Simulation summary

| compound | space group | case | functional | result | experiment |
|---|---|---|---|---|---|
| platinum ditelluride (PtTe₂) | P3̄m1, #164 | (0001) surface plane | r2SCAN+D4 | E_surf 0.23 J/m^2 | - |
| Ir₂In₂Sn | P6₃/mmc, #194 | - | r²SCAN | magnetic moment per atom 0.00 μB per atom | - |
| (0 2 1)-oriented Ba₃Pt₇Au₈ surface | Cmmm, #65 | - | r²SCAN | E_surf 1.13 J/m^2 | - |
| MgTi4Ni5Pd10 | P4/m | - | r²SCAN | E_form -0.53 eV per atom | - |
| BaY₂SiO₃N₂ | I4cm, #108 | - | DD-r2SCANH with spin-orbit coupling | theoretical band-gap energy 4.52 eV | - |
| Hg₆SiAs₂S₂F₆ | P3m1, #156 | - | r2SCAN+rVV10 | mass density 6.80 g/cc; energy relative to competing phases -16 meV/atom; atomization energy per atom 3.04 eV per atom | - |
| zinc silicate-V | - | - | r²SCAN | mass density 5.35 g/cc; energy relative to competing phases 83 meV/atom; atomization energy per atom 4.89 eV per atom | density = 5.34 g/cm³ (beta (modified spinel)) |
| Ac2O2Te | I4/mmm | - | HSE06 | theoretical band-gap energy 2.96 eV | - |